| formula | theory | remark | normal stiffness [GPa/nm] |
|---|---|---|---|
| stack of two NbOCl<sub>2</sub> monolayers | r2SCAN+rVV10 | this method failed a lab check: normal stiffness | 40.5 |
| stack of two YCI monolayers | r2SCAN+rVV10 | this method failed a lab check: normal stiffness | 40.8 |